tetragonal Cs2CaH4 (I4/mmm, tetragonal) was studied in HSE06, where its net moment equals 0.00 μB/atom. orthorhombic V2Be5B4 (Fmmm, orthorhombic) was studied in PBEsol, where its calculated band gap equals 0.00 eV. Within AMSET without the carriers' screening of phonons (r²SCAN's bands fitted to HSE06's, with spin-orbit coupling), cubic TaCoGe (F-43m, cubic) (temperature: 300, bands: hse06, carriers: holes, doping: 19) is found to have a Seebeck coefficient with 10¹⁹ holes per cm³ at 300 K by AMSET of 445 μV/K, a peak power factor with holes at 300 K by AMSET of 78.1 μW/(cm K²), a peak power factor with holes at 300 K by AMSET along the best axis of 78.1 μW/(cm K²), a ratio of the best axis's peak power factor with holes at 300 K by AMSET to the worst axis's at that doping of 1.0 and a peak figure of merit with holes at 300 K for an assumed lattice of 1.16. Within r²SCAN+D4, trigonal Bi2Ge4Se7 (P-3, trigonal) is found to have a net moment of 0.00 μB/atom.